Computed values

1. monoclinic Ga2S3: HSE06 calculated min. direct gap 3.08 eV [expt.: band gap = 3.2 eV]
2. MgAlCrO4 spinel in Imma: HSE06 calculated min. direct gap 5.26 eV
3. Ge3TeSe2 in P3m1: HSEsol calculated min. direct gap 0.71 eV, calculated SOC-corrected band gap 0.48 eV, ρ 5.90 g/cm3
4. α-Cd3TeO6: HSE06 calculated min. direct gap 2.44 eV, calculated SOC-corrected band gap 2.44 eV